At the PBEsol on HSE06 geometries level, the Sc–C complex (Sc_Hf–C_O) in monoclinic HfO2 [P21/c] (charge +2, spin 1/2, on the O site with 3 Hf at a mean 2.08 Å, about C1 symmetry, nucleus: Hf with 6 O at 2.03 to 2.29 Å and 1 C at 2.44 Å, 2.44 Å from the atom with the most spin) shows a Voronoi spin population of the atom of 0.057 electrons.